Computed values

| Formula | Space group | Method | Result |
|---|---|---|---|
| RbAgO$_2$ | Cmcm | PBEsol | Voigt–Reuss–Hill shear modulus 13.67 GPa; polycrystalline Young's modulus (Hill) 35.74 GPa; ν$_{VRH}$ 0.308; longitudinal wave speed c$_L$ in a polycrystal 3.322 km/s; polycrystalline transverse sound velocity 1.751 km/s; θ$_D$^el 211.3 K |
| ScPd4Au3 | I4/mmm | SevenNet-0 (machine-learned potential) | Voigt–Reuss–Hill shear modulus 31.01 GPa; polycrystalline Young's modulus (Hill) 86.85 GPa; elastic constant C$_{11}$ 179.4 GPa; elastic constant C$_{12}$ 117.9 GPa; elastic constant C$_{13}$ 136.9 GPa; elastic constant C$_{33}$ 164.2 GPa |